Computed values

Q: What does LDA give for rock-salt NaBr (space group Fm-3m, no. 225)?
A: The calculated lowest direct band-gap energy E_dir is 3.837 eV.
Experimentally, it has a band gap of 7.5 eV (rock-salt, approximate).

Q: What does PET-OMat-S+D3(BJ) (machine-learned potential) give for LuScB2S6 (space group R-3, no. 148)?
A: The heat of formation is -1.2 eV per atom.

Task: estimate the PBE+U result for EuMn2CoGa2 (space group P6/mmm, no. 191).
Answer: total magnetic moment per atom 0.0 Bohr magnetons per atom

Q: What does LDA give for In2Ga2SeTe3 (space group Fmm2, no. 42) (-0.75% isotropic strain within the (001) plane)?
A: The longest center-to-vertex distance in the Ga coordination polyhedron is 2.637 angstrom and the out-of-plane strain ε⊥ for the (001) orientation is 0.552 %.